First-principles data

## BaGdPd2P2 (P63/mmc)
r2SCAN meta-GGA results
remark: the magnetic order is undecided
largest atomic magnetic moment: 7.04 μB
saturation magnetization: 0.00 T
absolute value of the spin polarization at EF: 0.00 %
E(lowest non-FM order) − E(FM): -2 meV per magnetic atom

## intermetallic Co₇Pd₆ (R3̄m, No. 166)
r2SCAN meta-GGA results
largest atomic magnetic moment: 2.13 μB
saturation magnetization: 1.08 T
absolute value of the spin polarization at EF: 67 %

## intermetallic ScTi₂Pb (Cmcm, No. 63)
r2SCAN meta-GGA results
largest atomic magnetic moment: 1.37 μB
saturation magnetization: 0.00 T
absolute value of the spin polarization at EF: 0.00 %

## Ga₂MgN₄Si (I4̄2m, No. 121)
G0W0 with spin-orbit coupling results
theoretical electronic band gap: 4.68 eV